Cs2AgIrCl6 (P-3m1)
functional: r2SCAN
average volume per atom: 29.9 Å^3/atom

InMn2CuTe4 (I-42m)
functional: MACE-MPA-0+D3(BJ) (machine-learned potential)
lowest zone-center optical phonon frequency (negative if imaginary): 43.99 cm^-1

Pb2BeMgAs4 (I-4)
functional: PET-OMAD-S (machine-learned potential)
B_0: 49 GPa

SnGe3 (R3m)
functional: revTPSS
density of states within about 0.2 eV of the Fermi energy: 0.052 states/eV per atom

CdSr2I6 (C2/m), lattice parameters set to Sr2MgI6 values
functional: r2SCAN
calculated lowest direct band-gap energy E_dir: 2.818 eV

Cu3Si2 (R-3m), [0001]–[1-100] shear strain: +3.38%
functional: r2SCAN
density of states within about 0.2 eV of the Fermi energy: 0.252 states/eV per atom
E_strain: 2.767 meV/atom
shear stress σ_s: 2.083 GPa

RuSrCs2O6 (Fm-3m)
functional: HSE06
average volume per atom: 16.7 Å^3/atom

WPbF6 (P312)
functional: r²SCAN+SOC
ΔE_f: -2.42 eV/atom